Calculated properties

Within r2SCAN+rVV10, a trigonal Sb₂Te(0001)/orthorhombic Sr₃P₄(010) stack is found to have a shortest distance across of 2.73 Å and an interface dipole of 1.46 eV.